First-principles data

[r²SCAN] H-occupied O vacancy in amorphous In-Al oxide with In:Al = 2:1, averaged over sites (remark: a learned potential made the glass; not checked against measurements; the RPA puts such levels lower in energy; some of its traps are shallow in r2SCAN, and may ionise in a larger cell; at some sites another trap is over 1 eV lower): E_CBM - E(-/+) = -0.83 eV, trap depth below EC of the (+1/-1) level, after any downhill migration hop in each charge state = -0.92 eV